DFT results

formula & space group & system & method & remark & magnetization M [Bohr magnetons per atom] \\
\hline
NiF$_{3}$ & R$\bar{3}$ & - & hybrid DFT (HSE06) & - & 0.2 \\
LaCrCl3F3 & Fmm2 & - & optPBE-vdW & - & 0.4 \\
NpB$_{12}$ & Fm$\bar{3}$m & - & v2-sregTM & - & 0.3 \\
Fe$_{2}$CoPt$_{3}$ & P2/m & - & DFT-PBEsol & - & 1.5 \\
Sc$_{2}$Mn$_{2}$Ga$_{2}$C & C2/m & (010)-oriented surface, 6.6 Å thick layer & DFT (r2SCAN) & - & 0.8 \\
Gd$_{2}$CCl & R$\bar{3}$m & (11$\bar{2}$0)-oriented surface, 3.6 Å thick layer & DFT-PBEsol & - & 3.6 \\
Hf3VSe6Te2 & Pm & - & HSE06+D3(BJ) & - & 0.1 \\
Mn$_{2}$HfWO$_{8}$ & Cmmm & (010)-oriented surface, 10.5 Å thick layer & DFT (r2SCAN) & not the ground state & 0.7 \\
Y$_{3}$Fe$_{4}$Ga$_{4}$ & I$\bar{4}$3m & - & DFT-PBEsol & - & 0.3 \\
EuZn$_{2}$Sn$_{2}$ & P4/nmm & (100)-oriented surface, 6.8 Å thick layer & DFT (r2SCAN) & - & 1.4 \\
WFePt$_{2}$ & P4/mmm & - & DFT-PBEsol & - & 0.8 \\
Co$_{2}$Ag$_{3}$Al$_{3}$ & Cm & - & DFT (r2SCAN) & - & 0.3 \\
PdNi$_{7}$ & R$\bar{3}$m & - & optPBE-vdW & - & 0.6 \\
NiAu$_{2}$ & C2/m & (001)-oriented surface, 20.1 Å thick layer & DFT (r2SCAN) & - & 0.2 \\
KNaRu2O6 & C2/c & - & BEEF-vdW & not the ground state & 0.2 \\
FeCoAl$_{2}$ & Fm$\bar{3}$m & (110)-oriented surface, 8.0 Å thick layer & DFT (r2SCAN) & - & 0.5 \\
elpasolite K$_{2}$NaCrF$_{6}$ & - & - & HISS & - & 0.3 \\
MnCoGa & I4mm & (110)-oriented surface, 6.3 Å thick layer & HSEsol & - & 1.8 \\
MnFe2Ni & P-6m2 & (11-20) surface, 6.1 Å film & DFT (r2SCAN) & - & 2.6 \\
FePtCu$_{2}$ & P4mm & (110)-oriented surface, 5.7 Å thick layer & DFT-PBEsol & - & 0.8 \\
CoPdNi$_{3}$ & Cm & - & DFT-PBEsol & - & 0.8 \\
MnMoP$_{2}$ & P6$_{3}$/mmc & (11$\bar{2}$0)-oriented surface, 4.8 Å thick layer & hybrid DFT (HSE06) & - & 0.8 \\
MnBr2 & P63mc & sheet, 2 layers & DFT (LDA) & - & 1.7 \\
Cu$_{2}$AlFeS$_{4}$ & I$\bar{4}$ & - & hybrid DFT (HSE06) & - & 0.6 \\